When tetragonal ZnHgTe$_2$ (P-4m2, no. 115) (+1.5% biaxial strain in the (001) plane) is calculated with GGA-PBEsol, the E$_{strained}$ − E$_{unstrained}$ is 2.089 meV/atom and the mean biaxial stress (tension positive) is 0.727 GPa. When tetragonal Pd$_5$ZrAs (P4/mmm, no. 123) is calculated with PET-OMat-S (machine-learned potential), the elastic tensor component C$_{44}$ is 53.96 GPa, the ν$_H$ is 0.353, the longitudinal wave speed c$_L$ in a polycrystal is 4.581 km/s, the polycrystalline transverse sound velocity is 2.185 km/s and the θ$_D$ from elastic constants is 286.2 K. We ran GGA-PBEsol on orthorhombic Mg$_5$TeSe$_4$ (Immm, no. 71) (remark: doubtful) and found that its effective mass of electrons is 0.28 m_e. We ran HLE16 on trigonal GaKAsH (P3m1, no. 156) and found that its computed energy gap is 1.55 eV. When trigonal AlAsSiSe (P3m1, no. 156) is calculated with HSE06+D3, the atomic volume is 24.3 Å³ per atom. When monoclinic Ti$_2$HfO$_6$ (Cm, no. 8) is calculated with LDA, the computed lowest direct bandgap is 2.326 eV. We ran PET-OMat-S (machine-learned potential) on monoclinic Re$_3$Nb$_2$ (C2/m, no. 12) and found that its atomic volume is 16.2 Å³ per atom. When cubic BeTe (F-43m, no. 216) (-2.25% uniaxial strain along [110], other dimensions held) is calculated with HSE06, the wavenumber of the lowest-lying optical phonon at the Brillouin zone centre (negative if imaginary) is 482.4 1/cm. We ran HSE06 on tetragonal In$_2$PdNi (P4/mmm, no. 123) and found that its DOS within ~0.4 eV of E$_F$ is 0.332 states/eV per atom. We ran Tersoff (force field) on trigonal SiGe (P-3m1, no. 164) (+0.75% biaxial strain in the (0001) plane) and found that its E$_{strained}$ − E$_{unstrained}$ is 1.478 meV/atom and its mean biaxial stress (tension positive) is 1.469 GPa. We ran optB86b-vdW on hexagonal AcRbSe$_2$ (P6$_3$/mmc, no. 194) and found that its atomic volume is 35.8 Å³ per atom. When ZB InP (+1.8% shear strain between [001] and [110]) is calculated with HSE06, the average nearest-neighbor distance is 2.548 angstrom, the minimum first-shell distance around In is 2.548 angstrom and the first-shell In bond distance (max.) is 2.563 angstrom. When 4H-SnS2 (P63mc) is calculated with rev-vdW-DF2, the atomic volume is 23.1 Å³ per atom. We ran PBEsol+DMFT on orthorhombic In$_2$RhY (Cmcm, no. 63) and found that its maximum dynamically screened moment of a d shell in the paramagnetic state is 0.028 μB, its max. d-shell μ$_{inst}$ is 1.142 μB and its quasiparticle mass enhancement 1/Z is 1.023. When tetragonal Mo$_2$H (I4$_1$/amd, no. 141) is calculated with PET-MAD-S 1.6 (machine-learned potential), the incompressibility is 206 GPa. We ran vdW-DF3-opt1 on trigonal Au$_2$Pt (P-3m1, no. 164) (remark: without LO-TO splitting) and found that its maximum zone-center phonon frequency (no LO-TO splitting) is 149 1/cm. When trigonal Ga$_2$Pt$_2$LaSr (P-3m1, no. 164) is calculated with r²SCAN, the atomic volume is 23.5 Å³ per atom. We ran GGA-PBEsol on Zr5Zn (P-62m) and found that its heat of formation is -0.03 eV per atom. We ran HSE06 on tetragonal B$_4$NAs$_2$Sb (I-42m, no. 121) (at 0.5 GPa) and found that its computed energy gap is 1.89 eV. We ran SOGGA11 on tetragonal RuSrBa$_2$O$_6$ (I4/m, no. 87) (-0.5% biaxial strain in the (001) plane) (remark: not the ground state) and found that its DOS within ~0.2 eV of E$_F$ is 0.579 states/eV per atom, its spin polarisation near the Fermi level is 96.04 %, its maximum local spin moment is 1.252 μB, its E$_{strained}$ − E$_{unstrained}$ is 0.567 meV/atom and its mean biaxial stress (tension positive) is -0.683 GPa. When SnSi13 (R3m) is calculated with PET-OMat-S (machine-learned potential), the elastic tensor component C$_{44}$ is 47.28 GPa, the ν$_H$ is 0.224, the Vickers hardness (empirical model) is 8.219 GPa, the longitudinal wave speed c$_L$ in a polycrystal is 7.546 km/s, the polycrystalline transverse sound velocity is 4.499 km/s and the θ$_D$ from elastic constants is 534.5 K. When monoclinic Ga$_3$Zr$_5$HfN$_3$ (Cm, no. 8) is calculated with HSE06, the DOS within ~0.4 eV of E$_F$ is 0.308 states/eV per atom and the energy of mixing ΔE$_{mix}$ (reference states: Hf$_2$GaN and Zr$_2$GaN, both in space group R3m) is 0.532 meV/atom. When Sr6HfO8 (Fm-3m) is calculated with GGA-PBEsol, the ν$_H$ is 0.240, the longitudinal wave speed c$_L$ in a polycrystal is 5.659 km/s, the polycrystalline transverse sound velocity is 3.311 km/s and the θ$_D$ from elastic constants is 424.6 K. We ran HSEsol+SOC on LiTlRuH6 (P312) and found that its computed energy gap is 1.59 eV.